Simulation summary

crystal, system, functional, remark, reaction energy without zero-point or thermal corrections [eV], reaction free energy at 200 °C with each gas at 1 bar [eV], reaction free energy at 300 °C with each gas at 1 bar [eV], reaction free energy at 400 °C with each gas at 1 bar [eV]
reaction MoI4(g) + N2H4(g) → MoN(s) + 1/2 H2(g) + 2 I2(g) + NH3(g), -, optB88-vdW//rev-vdW-DF2, "this method missed its lab check, putting depositions too far uphill", -1.08, -1.96, -2.10, -2.24
"formation of W(s), CO₂(g) and 2 Cl₂(g) from WOCl₄(g) and CO(g)", -, optB88-vdW//rev-vdW-DF2, "this method missed its lab check, putting depositions too far uphill", 4.30, 3.82, 3.72, 3.62
the reaction Cu(dmap)2(g) + [AlCl3]2(g) + 3 H2(g) → CuAl2(s) + Hdmap(g) + CH3N(CH3)CH2C(CH3)O(g) + 6 HCl(g), "Hdmap: 1-dimethylamino-2-propanol, dmap: 1-dimethylamino-2-propoxide", optB88-vdW//rev-vdW-DF2, "this method missed its lab check, putting depositions too far uphill", 6.89, 4.30, 3.78, 3.26
reaction Ru(PhEt)(chd)(g) + 37/2 O2(g) → Ru(s) + 14 CO2(g) + 9 H2O(g), "PhEt: ethylbenzene, chd: 1,3-cyclohexadiene", optB88-vdW//rev-vdW-DF2, "this method missed its lab check, putting depositions too far uphill", -76.84, -78.56, -79.01, -79.46
reaction 3 Hf(N(CH3)2)3Cp(g) + 3 N2H4(g) → Hf3N4(s) + 3 CpH(g) + 9/2 C2H4(g) + 9 HCN(g) + 15 H2(g) + 2 NH3(g), -, optB88-vdW//rev-vdW-DF2, "this method missed its lab check, putting depositions too far uphill", 15.12, -7.35, -11.11, -14.89
reaction 1.362 W(s) + CH3OH(g) → 0.02128 W17O47(s) + WC(s) + 2 H2(g), -, r²SCAN+rVV10//rev-vdW-DF2, not checked against measurements, -1.20, -1.90, -1.96, -2.02
the reaction Co(iPr-dad)2(g) + 8 SiH2Cl2(g) → CoSi2(s) + 6 SiCl2(g) + 6 C2H2(g) + 4 HCN(g) + 14 H2(g) + 4 HCl(g), "iPr-dad: 1,4-diisopropyl-1,4-diazabutadiene", RPBE//rev-vdW-DF2, "this method missed its lab check, putting depositions too far uphill", 30.04, 9.77, 6.21, 2.63
the reaction Ir(hfac)(CO)2(g) + 5/2 H2(g) + 5 O2(g) → Ir(s) + 7 CO2(g) + 6 HF(g), hfac: hexafluoroacetylacetonate, optB88-vdW//rev-vdW-DF2, "this method missed its lab check, putting depositions too far uphill", -24.35, -27.13, -27.77, -28.42
TiSi₂(s) formation via TiBr₄(g) + 8 SiH₂I₂(g) → TiSi₂(s) + 4 SiI₄(g) + 2 SiBr₂(g) + 8 H₂(g), -, optB88-vdW//rev-vdW-DF2, "this method missed its lab check, putting depositions too far uphill", 2.90, 0.47, 0.04, -0.42
the reaction 3 Al(C2H5)3(g) + 1/2 [NiCl2]2(g) → NiAl(s) + 2 Al(C2H5)2Cl(g) + 5/2 C2H4(g) + 5/2 C2H6(g), -, optB88-vdW//rev-vdW-DF2, "this method missed its lab check, putting depositions too far uphill", -4.08, -6.07, -6.47, -6.85
the reaction 5 Ti(CH3)2Cp2(g) + 13 Si2H6(g) → Ti5Si3(s) + 10 cyclo[CH(SiH3)CHCHCHCH](g) + 5 C2H4(g) + 3 H2(g) + 13 SiH4(g), -, optB88-vdW//rev-vdW-DF2, "this method missed its lab check, putting depositions too far uphill", 6.84, -2.46, -4.13, -5.76
reaction 3/4 Pt(s) + N2O(g) → 1/4 Pt3O4(s) + N2(g), -, optB88-vdW//rev-vdW-DF2, not checked against measurements, -1.43, -1.39, -1.37, -1.36